Computed values

Ge2O(BO3)2 (Cm) by AFQMC on cohesion (against r2SCAN) → AFQMC correction to E_coh -0.03 eV/atom
La2Ni2Se5 (C2) by r2SCAN+rVV10 (remark: the magnetic order is undecided) → largest site-resolved magnetic moment 0.33 μB, magnetic polarization J 0.00 T, absolute value of the spin polarization at EF 0.00 %, lowest energy among non-FM spin configurations, referenced to FM -2 meV per magnetic atom
Cu2Th2O7 (Fd-3m) by r2SCAN+U → modulus of rigidity (G) 70 GPa, Young's modulus (Y) 185 GPa
Mn2FeB6 (P63/mmc) by DFT (r2SCAN) (remark: the magnetic order is undecided) → magnetic moment per atom 0.0 Bohr magnetons per atom
RhSbSe (P213) by DD-r2SCANH with spin-orbit coupling → difference between the lowest direct and fundamental band gaps (E_dir − Eg) in DD-r2SCANH 0.36 eV
Mn3N (P6322), (11-22) surface by DFT (r2SCAN) → E_surf 1.6 J/m^2
PtMoO5 (P21) by r2SCAN+rVV10 → density 7.87 g/cm^3, energy above the convex hull of competing phases 34 meV/atom, cohesive energy Ec 5.22 eV/atom
ZnF2 (0 1 1) (Pbcn) by r2SCAN+rVV10 → E_surf 0.9 J/m^2
Ni2MnTe6 (P-31m) by r2SCAN+rVV10 → E_form -0.3 eV/atom
MgBe2As2 (P-3m1) by DFT (r2SCAN) → calculated Eg 0.9 eV
Pb2TiO3 (Cm) by r2SCAN+U+rVV10 → density 8.98 g/cm^3, energy above the convex hull of competing phases 31 meV/atom, electronic density of states at the Fermi level N(EF) 0.10 per eV per atom
Mo3Fe (Pm-3n) by DFT (r2SCAN) → E_form 0.1 eV/atom